{"formula": "hexagonal ZrAuGa", "sg": "P6_3mc", "xc": "PET-OMat-S (machine-learned potential)", "energy of formation [eV per atom]": -0.62}
{"formula": "Ga2Se3", "sg": "I41md", "xc": "rMS-RPBEl", "energy of formation [eV per atom]": -0.55, "measured": "Ga2Se3 (phase not stated): formation enthalpy = -406 kJ/mol"}